Simulation summary

Reacted CF2 (split into CF (on Ni and Si) and F (on Si)) on bare NiSi(010), in the setting Pnma, whose b is the shortest axis (coverage 0.89 per nm²) was studied in r2SCAN on r2SCAN+rVV10 geometries (remark: the thin slab distorts; the surface is metastable, as it has a lower form; other products may be lower), where its electron work function (EWF) with adsorbate equals 5.24 eV.